Within hybrid DFT (HSE06), a Ba atom occupying a Zn lattice site in ZnO (charge state q = 0) is found to have an on-site force constant of Ba (softest direction) of 10.9 eV/Å², an on-site force constant of Ba (intermediate direction) of 11.4 eV/Å² and an on-site force constant of Ba (stiffest direction) of 11.4 eV/Å².